Simulation summary

PET-OMat-S (machine-learned potential) predicts that Pb substituting for Ga (site 2 of 2) in In2Ga2AlSb5 (C2) (1 in 6) has a substitution energy E_sub of 0.8 eV. HSE06@PBE gives monoclinic HfO2 (P21/c) a calculated width of the largest electronic gap close to E_F of 5.812 eV and a calculated E_LUMO − E_HOMO of 5.812 eV. As measured, it has a band gap of 6.0 eV (monoclinic, approximate). HSE06 gives Zr₂GeSiO₈ (Imm2, #44) a calculated E_g of 4.1 eV. r²SCAN gives the (112̄0) facet of Mg₃ZnO₄ (R3̄m, #166) (4.5-Å-thick slab) a surface formation energy of 2.4 J/m². HSE06@PBE gives the (001) surface of BiAsO4 (I41/a) (8.9 Å film) a calculated E_g of 3.9 eV. PBEsol gives TiMoW₂Ge₈ (Pm, #6) a mean interatomic distance between molybdenum and its 9 nearest neighbouring atoms of 2.668 Å and a mean interatomic distance between tungsten and its 9 nearest neighbouring atoms of 2.674 Å. HSE06@PBE predicts that the (001) surface of YNbO4 (P2/c) (10.5 Å film) has a calculated E_g of 5.5 eV. In experiments on bulk YNbO4 (C2/c), the optical gap is 4.1 eV (absorbance spectrum). optB88-vdW predicts that the (110) surface of SnGe (F-43m) (8.8 Å film, hydrogen-capped) (remark: doubtful: it includes the strain energy of another functional's geometry) has a surface energy referenced to the bulk and molecular H₂ of 0.520 J/m².